Simulation summary

[DFT-HSE06] α-quartz silicon dioxide, H_i-P_Si associate, charge -1, spin 1/2, about C1 symmetry, nucleus: O with 1 Si at 1.59 Å and 1 P at 1.73 Å, 1.73 Å from the atom with the most spin (remark: this charge is never the stable one): isotropic ¹⁷O hyperfine coupling a = -35.3 MHz, axial ¹⁷O hyperfine coupling b (A∥ = a + 2b) = -14.8 MHz, quadrupole coupling eQVzz/h of ¹⁷O = -5.45 MHz, field-gradient asymmetry η = 0.73, net spin on the atom (in its Voronoi cell) = 0.091 electrons, net s spin on the atom (in its PAW sphere) = 0.004 electrons
[DD-PBE0 on HSE06 geometries] monoclinic hafnium dioxide (P21/c, No. 14), Li_Hf center, charge -2, spin 1/2, about C1 symmetry, nucleus: O with 2 Hf at 2.14 to 2.21 Å and 1 Li at 2.18 Å, with the most spin (remark: this charge is never the stable one): isotropic ¹⁷O hyperfine coupling a = -39.9 MHz, axial ¹⁷O hyperfine coupling b (A∥ = a + 2b) = -128 MHz, quadrupole coupling eQVzz/h of ¹⁷O = -15.4 MHz, net spin on the atom (in its Voronoi cell) = 0.879 electrons